At the r²SCAN+rVV10 level, a neutral Se vacancy in AgIn3P2Se2 [P-4m2] (Se-rich) shows a unrelaxed formation energy of 3.30 eV and a change of net moment of 0.0 μB.
According to DFT (r2SCAN), the neutral O vacancy in rhombohedral Rh2(SO4)3 (rhodium sulfate) [R-3] (site 18f at 0.1 0.53 0.37, O-rich) has a unrelaxed formation energy of 3.32 eV and a change of net moment of 0.0 μB.
At the DFT (r2SCAN) level, the neutral Nb vacancy in cubic Li3NbO4 (lithium orthoniobate) [I-43m] (Nb-rich) shows a unrelaxed formation energy of 18.18 eV and a change of net moment of 1 μB.
At the DFT (r2SCAN) level, the neutral Ir vacancy in hexagonal Zr-Ir-Sn compound ZrIrSn [P-62c] (site 2b at 0 0 0.25, Ir-rich) shows a unrelaxed formation energy of 2.64 eV and a change of net moment of 0.0 μB.
At the DFT (r2SCAN) level, the neutral B vacancy in tetragonal magnesium chromium rhodium boride (Mg2CrRh5B2) [P4/mbm] (B-rich) shows a unrelaxed formation energy of 1.87 eV and a change of net moment of 0.3 μB.
According to DFT (r2SCAN), the neutral Zn vacancy in trigonal ordered Mg0.125Zn0.875O [P3m1] (site 1b at 1/3 2/3 0.5, Zn-rich) has a unrelaxed formation energy of 6.71 eV and a change of net moment of 2 μB.
According to DFT (r2SCAN), the neutral F vacancy in cubic CsBC3ClF9 [P2_13] (site 12b at 0.01 0.74 0.95, F-rich) has a unrelaxed formation energy of 4.52 eV and a change of net moment of 1 μB.
According to r²SCAN+rVV10, the neutral I vacancy in rhombohedral terbium iron iodide (Tb7FeI12) [R-3] (site 18f at 0.02 0.59 0.16, I-rich) has a unrelaxed formation energy of 3.46 eV and a change of net moment without 4f moments of -1 μB.
At the DFT (r2SCAN) level, the neutral S vacancy in monoclinic Ag2HgGeS4 [Pc] (site 2a at 0.83 0.33 0.73, S-rich) shows a unrelaxed formation energy of 2.76 eV and a change of net moment of 0.0 μB.
According to DFT (r2SCAN), the neutral B vacancy in hexagonal V5Ge3B [P6_3/mcm] (B-rich) has a unrelaxed formation energy of 1.13 eV and a change of net moment of 0.2 μB.
At the DFT (r2SCAN) level, the neutral Ba vacancy in monoclinic BaVS3 (barium vanadium sulfide) [Cc] (Ba-rich) shows a unrelaxed formation energy of 6.61 eV and a change of net moment of -2 μB.
According to r²SCAN+rVV10, a neutral Cr vacancy in CrGeTe3 [R-3] (Cr-rich) (remark: ends as Te on Cr's site beside a vacancy of Te) has a unrelaxed formation energy of 3.28 eV and a change of net moment of -4 μB.
At the DFT (r2SCAN) level, the neutral B vacancy in orthorhombic SrB4O7 (strontium tetraborate) [Pmn2_1] (site 4b at 0.25 0.82 1.0, B-rich) shows a unrelaxed formation energy of 11.56 eV and a change of net moment of 1 μB.
At the DFT (r2SCAN) level, the neutral Lu vacancy in Lu3Ga5O12 garnet (Lu-rich) shows a unrelaxed formation energy of 15.95 eV and a change of net moment of 3 μB.
According to DFT (r2SCAN), the neutral Cr vacancy in A15 Cr3Ir (Cr-rich) has a unrelaxed formation energy of 2.42 eV and a change of net moment of 1.1 μB.
At the r²SCAN+rVV10 level, a neutral Na vacancy in Na4CP2O7·2H2O [P-4] (site 4h at 0.03 0.3 0.14, Na-rich) shows a unrelaxed formation energy of 4.86 eV and a change of net moment of 1 μB.